InGa$_5$Sb$_6$ (P$\bar{4}$m2); PET-MAD-S 1.6 (machine-learned potential); volume per atom: 29.9 Å3/atom